Computed values

- ζ-Nb4C3, neutral Nb vacancy defect (3-fold site), supercell size: 28 atoms, chemical potential limit: Nb-rich: r2SCAN E_f 4.0 eV
- Ga3 O6 Y1 (R3): PBE crystal density 5.907 g/cc, average nearest-neighbor distance 1.984 Å, unit cell dimension a 5.249 Å, c-axis length 13.93 Å, mean bond length at the Y site for 6-fold coordination 2.289 Å, mean bond length at the Ga site for 6-fold coordination 2.043 Å
- Cl1 Hf2 P1 S2 (Pm), sheet, 1L: HSE06@PBE calculated bandgap energy 1.0 eV
- Al1 V2 Zn1(110) surface (P4/mmm), thickness t = 7.3 Å: PBEsol average nearest-neighbor distance 2.541 Å, geometric slab thickness excluding atomic radii 5.801 Å, minimum nearest-neighbour distance 2.485 Å
- ordered Ga0.75Al0.25As(11-20) surface (R3m), thickness t = 4.0 Å: PBEsol E_surf 0.6 J/m2
- B2NP (R3m), (11-20) surface, 10.1 Å film: PW91 work function 4.6 eV
- chalcopyrite CuAlS2 (I-42d), Si substituting for Al, 1 in 8: PBE unit cell dimension a 5.359 Å, c-axis length 10.59 Å, average nearest-neighbor distance at the 4-coordinate dopant site 2.333 Å, ΔV_atom/V_atom 0.534 %
- Cr1 N5 Zr4 (Immm): HSE06 net spin moment 0.3 μB per atom
- Al2 B1 Ga1 N1 P3 (Amm2), O incorporated on the N sublattice, sublattice concentration 1/4: PBE (remark: doubtful: it includes the strain energy of another functional's geometry) substitution energy -1.9 eV
- PtAgPb (Imma): LAK density of states within about 0.4 eV of the Fermi energy 0.529 states/eV per atom
- Mo1 S1 Te1 (Cm), sheet, 2 layers thick: PBE+D3(BJ) cleavage energy 0.6 J/m2
- Ge2 Si3 Sn1 (Cm): PBE formation energy per atom 0.1 eV/atom
- Fe2 Ni1 Pt1(110) surface (Pmmm), thickness t = 8.5 Å: PBEsol net spin moment 1.7 μB per atom
- Pt2Mo-type VNi2(010) surface (Immm), thickness t = 7.0 Å: PBEsol work function 4.6 eV
- ordered In0.5Ga1.5O3 (Cm), neutral O vacancy defect (site 3 of 6), 30 atoms per supercell, pure elements as reference: MACE-MPA-0 (machine-learned potential) E_f 4.6 eV
- LuNi4P2 (P42/mnm): r2SCAN (remark: doubtful: it includes the strain energy of another functional's geometry) formation energy per atom -0.9 eV/atom
- Mo1 S1 Se1 (P-3m1), neutral Se vacancy defect, 24 atoms per supercell, pure elements as reference: LDA (remark: doubtful: it includes the strain energy of another functional's geometry) E_f 3.0 eV
- Ba2PbTiO6 (Cm), neutral Ba vacancy, 30-atom cell: RPBE largest on-site spin moment 0.163 μB
- Fe1 Ir3 (Pm-3m), neutral Ir vacancy defect, supercell of 32 atoms: PBEsol (remark: doubtful) average outward displacement of the defect's nearest neighbors -0.017 Å, max. displacement of host atoms 0.030 Å
- AlH3 (R-3c), (11-20) surface, 6.7 Å film: revPBE+D3(BJ) (remark: doubtful: it includes the strain energy of another functional's geometry) E_surf 0.8 J/m2
- Au1 Pt1 Sn8(010) surface (C222), thickness t = 5.9 Å: PBE (remark: doubtful) density of states within about 0.2 eV of the Fermi energy 0.198 states/eV per atom
- SiGe (Pmma), (001) surface, 16.8 Å film, hydrogen-capped: PBEsol E_vac − E_VBM 4.6 eV
- Pb4 Sn1 Te5 (R-3m), In incorporated on the Pb sublattice (site 2 of 2), dopant: In, 8.33%: r2SCAN unit cell dimension a 4.586 Å, c-axis length 56.16 Å, average nearest-neighbor distance at the 6-coordinate dopant site 3.188 Å, ΔV_atom/V_atom -0.932 %
- Ag3 In2 (R-3m): r2SCAN crystal density 9.303 g/cc, average nearest-neighbor distance 2.843 Å, unit cell dimension a 4.831 Å, c-axis length 14.66 Å, mean bond length at the Ag site for 8-fold coordination 2.940 Å